| Crystal | Symmetry | System | expt. | Theory | Remark | Result |
|---|---|---|---|---|---|---|
| InGaAl4P6 | No. 8 | - | - | PET-OMAD-S (machine-learned potential) | - | ΔH$_{f}$ -0.47 eV atom⁻¹ |
| orthorhombic ordered W$_{0.5}$Mo$_{0.5}$Si$_{2}$ | Cmmm | neutral W-on-Mo antisite (W$_{Mo}$), supercell of 36 atoms | - | r2SCAN meta-GGA | - | near-Fermi-level density of states (DOS, window half-width ≈ 0.4 eV) 0.096 states/eV per atom |
| orthorhombic CsKTe$_{3}$(110) surface | Cmc2$_{1}$ | film thickness 6.9 Å | - | GGA-PBE | - | ⟨d$_{NN}$⟩ 3.149 Å; z$_{max}$ − z$_{min}$ of the slab's atomic positions 5.999 Å; shortest interatomic distance 2.805 Å |
| Bi4S3Te3 | P-1 | neutral Bi-on-Te antisite (6-fold site), 30-atom cell | - | PBE+D3(BJ) | doubtful | net magnetic moment of the simulation cell (spin only) 0.160 Bohr magnetons; largest single-site spin moment (m$_{max}$) 0.030 Bohr magnetons |
| tetragonal TiRuO$_{4}$(110) surface | I4$_{1}$md | film thickness 4.6 Å | - | GGA-PBEsol | - | surface formation energy 1.34 J/m^2 |
| cubic Cs$_{2}$MnF$_{6}$ | Fm-3m | neutral Cs vacancy (V$_{Cs}$), supercell of 36 atoms | - | r2SCAN meta-GGA | - | net magnetic moment of the simulation cell (spin only) 11 Bohr magnetons; largest single-site spin moment (m$_{max}$) 2.614 Bohr magnetons |
| rhombohedral MgHgSeTe(11-20) surface | R3m | film thickness 6.7 Å | - | HSE06@PBE | - | IP 5.78 eV |
| ordered Mg$_{0.5}$Zn$_{0.5}$Cl$_{2}$ | - | isolated sheet | - | HSE06+D3(BJ) | - | calculated largest E$_{g}$ near the Fermi energy 6.073 eV; calculated electronic gap between occupied and empty levels 6.073 eV |
| trigonal SnSi$_{2}$Ge$_{3}$(11-20) surface | P3m1 | film thickness: 6.1 Å, termination: H | - | GGA-PBEsol | - | electron affinity 3.28 eV |
| monoclinic Cd$_{2}$Sn$_{3}$O$_{8}$(110) surface | C2/m | film thickness 10.9 Å | - | GGA-PBE | - | calculated E$_{gap}$ 0.97 eV |
| orthorhombic HfSn$_{2}$SiO$_{8}$ | Cmm2 | substitutional Ge on the Sn site (Ge$_{Sn}$) (site 1 of 2), sublattice concentration 1/8 | - | PET-OMAD-S (machine-learned potential) | - | ΔE$_{sub}$ 0.37 eV |
| orthorhombic RhAg$_{3}$ | Cmmm | - | - | DFT-LDA | - | near-Fermi-level density of states (DOS, window half-width ≈ 0.4 eV) 0.673 states/eV per atom |
| CdCl2 | R-3m | sheet, 2 layers | - | DFT-LDA | - | IP 8.22 eV |
| Li2CuO2 | Immm | (010) surface, 3.7 Å film | - | GGA-PBE | - | near-Fermi-level density of states (DOS, window half-width ≈ 0.2 eV) 0.701 states/eV per atom |
| NiCu | P-6m2 | - | - | PET-OMat-S (machine-learned potential) | - | volume per atom 11.2 Å³/atom |
| rocksalt TiN(110) surface | Fm-3m | film thickness 8.9 Å | TiN (Fm-3m): work function = 3.74 eV | rev-vdW-DF2 | - | vacuum work function 3.37 eV |
| orthorhombic GaAl$_{2}$P$_{2}$N(100) surface | Imm2 | film thickness 7.2 Å | - | PBE0@PBE | - | calculated E$_{gap}$ 2.24 eV |
| B2 KCl | - | - | KCl (NaCl type, Fm-3m): band gap = 8.5 eV | PBE0@PBE | - | calculated E$_{gap}$ 7.12 eV |
| orthorhombic ordered CdS$_{0.2}$Se$_{0.8}$(100) surface | Imm2 | film thickness 8.7 Å | - | r2SCAN meta-GGA | - | surface formation energy 0.37 J/m^2 |
| tetragonal Na$_{2}$MgS$_{2}$ | P-4m2 | - | - | GGA-PBEsol | - | max. Γ phonon freq. (computed cell) 333.6 1/cm |
| Cu3Au-type MnNi$_{3}$(111) surface | - | film thickness 4.1 Å | - | GGA-PBE | - | ⟨d$_{NN}$⟩ 2.454 Å; z$_{max}$ − z$_{min}$ of the slab's atomic positions 2.266 Å; shortest interatomic distance 2.430 Å |
| Ni2GeSi | P21/m | (010) surface, 10.1 Å film | - | DFT-LDA | doubtful: it includes the strain energy of another functional's geometry | surface formation energy 2.05 J/m^2 |
| rhombohedral GeSiCSn | R3m | substitutional Sb on the Sn site (Sb$_{Sn}$), sublattice concentration 1/7 | - | GGA-PBEsol | - | ΔE$_{sub}$ 1.29 eV |
| FeNiP4 | P2/m | (110) surface, 7.5 Å film | - | GGA-PBEsol | doubtful | ⟨d$_{NN}$⟩ 2.161 Å; z$_{max}$ − z$_{min}$ of the slab's atomic positions 5.570 Å; shortest interatomic distance 2.106 Å |
| hexagonal Tl$_{3}$Cl$_{2}$I(11-20) surface | P-6m2 | film thickness 4.6 Å | - | GGA-PBE | - | ⟨d$_{NN}$⟩ 3.043 Å; z$_{max}$ − z$_{min}$ of the slab's atomic positions 2.554 Å; shortest interatomic distance 2.965 Å |
| rhombohedral SiC(11-20) surface | R-3m | film thickness 9.3 Å | SiC (hexagonal, P63mc): mean surface energy = 3 J/m² | non-SCC DFTB (tight binding) | - | surface formation energy 2.34 J/m^2 |
| monoclinic InGaBAl$_{3}$N$_{6}$ | Cm | - | - | SCAN | doubtful: the cells may differ in a second way, such as a distortion that only some of them made, so their differences needn't come from the stated change | hole effective mass (harmonic mean over directions) 0.726 mₑ |
| rhombohedral InGaSSe | R3m | isolated sheet, 2-layer | - | HSE06@PBE | doubtful: the k-points may have missed a band edge, or a crossing of bands | calculated E$_{gap}$ 1.93 eV |
| InSn | P4/mmm | - | - | MACE-MPA-0 (machine-learned potential) | doubtful: it relaxed to a cell whose proportions differ from the given one's by over 8% | volume per atom 27.4 Å³/atom |
| WGeSn | C2/m | - | - | PET-OMAD-S (machine-learned potential) | - | ΔH$_{f}$ 0.19 eV atom⁻¹ |
| tetragonal WTeMo$_{2}$O$_{12}$ | I4mm | - | - | GGA-PBE | doubtful: the cell and its end members may not have kept one structure | alloy formation enthalpy from the P4mm parent compounds WMoO$_{6}$ and TeMoO$_{6}$ 1.813 meV per atom |
| monoclinic Sc$_{2}$Ta$_{2}$Al$_{3}$GaSi$_{4}$ | C2 | - | - | GGA-PBEsol | doubtful: it includes the strain energy of another functional's geometry | alloy formation enthalpy from the C2 parent compounds ScTaGa$_{2}$Si$_{2}$ and ScTaAl$_{2}$Si$_{2}$ 2.044 meV per atom |